| Crystal | Symmetry | Case | Theory | Remark | Result |
|---|---|---|---|---|---|
| YNbN2 | Pnma | (010) surface, 6.5 Å film | vdW-DF3-opt1 | - | electron work function 3.47 eV |
| orthorhombic MgCu2SiS4 | Pmn21, orthorhombic | - | PBEsol | - | formation energy per atom -0.75 eV/atom |
| hexagonal Ga2AlN2P | P63mc, hexagonal | point defect Hg_Ga (3-fold site), 25% Hg | WC | - | density of electronic states g(E) within roughly 0.4 eV on either side of the Fermi level 0.177 states/eV per atom |
| monoclinic Ta3Mo3CN5 | P2, monoclinic | - | PET-OMAD-S (machine-learned potential) | - | atomic volume 10.3 Å³ per atom |
| (010)-oriented orthorhombic Na2PtTe2 surface | Cmc21, orthorhombic | 11.4 Å film | PET-OMat-S (machine-learned potential) | - | surface energy γ 0.31 J/m² |
| (110)-oriented cubic Ta2WMn surface | Fm-3m, cubic | 4.4 Å film | r2SCAN | - | density of electronic states g(E) within roughly 0.2 eV on either side of the Fermi level 1.218 states/eV per atom |
| WSSe | Pm | sheet, 4 layers | r²SCAN+D3(BJ) | - | average distance from each atom to its closest neighbor 2.443 Å; thickness t measured between outermost atomic centres 22.61 Å; avg. interlayer spacing 6.415 Å |
| tetragonal V2MnGeN | I4/mcm, tetragonal | - | SevenNet-0 (machine-learned potential) | doubtful: it relaxed to a cell whose proportions differ from the given one's by over 8% | atomic volume 11.4 Å³ per atom |
| MgAl2GeN4 | I-42m | (100) surface, 11.3 Å film | HSE06 | - | calculated smallest direct gap 0.898 eV |
| orthorhombic Hf2MoPtSi2 | Pmc21, orthorhombic | - | r2SCAN | - | length of lattice vector a 3.785 Å; lattice constant b 7.742 Å; lattice parameter c 6.693 Å; D_calc 11.92 g/cm^3; average distance from each atom to its closest neighbor 2.559 Å; closest atom–atom distance 2.456 Å |
| tetragonal Ti2Pd2Ni2InAl | P-4m2, tetragonal | point defect Ag_Pd, 1 in 8 | MACE-MPA-0 (machine-learned potential) | - | energy of substitution 1.43 eV |
| monoclinic Ba2GeNAs | P21/m, monoclinic | point defect V_As^×, 40-atom cell, from the pure elements | LAK | doubtful: it includes the strain energy of another functional's geometry | defect formation energy 2.17 eV |